Calculated properties

## amorphous SiO2 (densified), one HCl molecule, single-cell bottleneck in a ring containing 10 silicon and 10 oxygen atoms, center-to-nearest-atom distance 2.08 Å in the pristine glass, closest approach 1.97 Å between H and O
r²SCAN+rVV10 results
remark: not checked against measurements; the glass is a bond-switching model; for the intact gas, which may also react with the glass
barrier to permeation (highest point of the easiest path through the glass, relative to the free gas): 1.66 eV
barrier to diffusion (highest point of the easiest path through the glass, relative to the lowest site): 2.10 eV
zero-point correction to the barrier to permeation: 0.08 eV

## amorphous SiOC (9 at.% C, no H, modeled as Si42C10O64), one HF molecule, single-cell bottleneck in a ring containing 7 silicon and 7 oxygen atoms, center-to-nearest-atom distance 2.3 Å in the pristine glass, closest approach 1.57 Å between H and O
r²SCAN on r²SCAN+rVV10 geometries results
remark: not checked against measurements; the glass is a bond-switching model; for the intact gas, which may also react with the glass
barrier to permeation (highest point of the easiest path through the glass, relative to the free gas): 0.09 eV
barrier to diffusion (highest point of the easiest path through the glass, relative to the lowest site): 0.47 eV

## Si27C18O45H54 supercell representing low-k OSG (SiCOH) with 2 terminal methyls per 3 Si, one Xe atom, at the bottleneck of one simulation cell, centered 1.8 Å from the nearest atom of the unperturbed glass, shortest guest–host contact Xe···H 2.89 Å
r²SCAN on r²SCAN+rVV10 geometries results
remark: not checked against measurements; the glass is a bond-switching model; the top is approximate, as no saddle converged
barrier to permeation (highest point of the easiest path through the glass, relative to the free gas): 0.72 eV
barrier to diffusion (highest point of the easiest path through the glass, relative to the lowest site): 0.70 eV

## organosilica glass (SiCOH) with Si:CH3 = 3:1 (model composition Si30C10O55H30), one CO2 molecule, at the bottleneck of one simulation cell, centered 2.33 Å from the nearest atom of the unperturbed glass, shortest guest–host contact O···H 2.23 Å
r²SCAN+rVV10 results
remark: not checked against measurements; the glass is a bond-switching model
barrier to permeation (highest point of the easiest path through the glass, relative to the free gas): -0.12 eV
barrier to diffusion (highest point of the easiest path through the glass, relative to the lowest site): 0.29 eV
zero-point correction to the barrier to permeation: 0.02 eV

## hydrogenated amorphous silicon nitride (a-SiN:H, 20 at.% H, Si44N62H26 supercell), one NO molecule, at the bottleneck of one simulation cell, centered 1.8 Å from the nearest atom of the unperturbed glass, shortest guest–host contact O···H 2.03 Å
r²SCAN+rVV10 results
remark: not checked against measurements; the glass is a bond-switching model; bonds of the glass change; the search can miss sites where the gas takes an electron or reacts; for the intact gas, which may also react with the glass; the gas reacts beyond the saddle
barrier to permeation (highest point of the easiest path through the glass, relative to the free gas): 1.83 eV
barrier to diffusion (highest point of the easiest path through the glass, relative to the lowest site): 1.75 eV
zero-point correction to the barrier to permeation: 0.06 eV

## hydrogenated amorphous silicon carbonitride (a-SiCN:H, 39 at.% H, Si36N22C28H54 cell), one CO2 molecule, at the bottleneck of one simulation cell, centered 2.18 Å from the nearest atom of the unperturbed glass, shortest guest–host contact O···H 2.37 Å
r²SCAN on r²SCAN+rVV10 geometries results
remark: not checked against measurements; the glass is a bond-switching model; for the intact gas, which may also react with the glass; the top is approximate, as no saddle converged
barrier to permeation (highest point of the easiest path through the glass, relative to the free gas): 0.18 eV
barrier to diffusion (highest point of the easiest path through the glass, relative to the lowest site): 0.35 eV

## vitreous Si4O5N2, one Ne atom, bottleneck site of one cell, centred 2.11 Å from the nearest atom of the original gas-free glass, encircled by 7 Si, 2 N and 5 O ring atoms, nearest contact neon to nitrogen at 2.31 Å
r²SCAN+rVV10 results
remark: not checked against measurements; a learned potential made the glass; the barrier is only a lower bound for its path; the top is approximate, as no saddle converged
barrier to permeation (highest point of the easiest path through the glass, relative to the free gas): 0.95 eV
barrier to diffusion (highest point of the easiest path through the glass, relative to the lowest site): 1.10 eV
zero-point correction to the barrier to permeation: 0.03 eV

## carbon-bridged OSG (SiCOH) with bridging CH2:O = 1:3 (model Si32C16O48H32), one H2 molecule, bottleneck geometry for a single cell: centre to nearest atom of the empty glass 1.87 Å, shortest guest–glass separation H···H 1.93 Å
PBE0-D3(BJ) on r²SCAN+rVV10 geometries results
remark: not checked against measurements; the glass is a bond-switching model
barrier to permeation (highest point of the easiest path through the glass, relative to the free gas): 0.04 eV
barrier to diffusion (highest point of the easiest path through the glass, relative to the lowest site): 0.16 eV